Formula; Symmetry; Functional; Mean atomic volume at room temperature from the PBEsol functional with lattice vibrations [A^3/atom]
titanium molybdenum phosphide TiMoP; P6̄2m, No. 189; PBEsol, at 300 K with vibrations; 14.10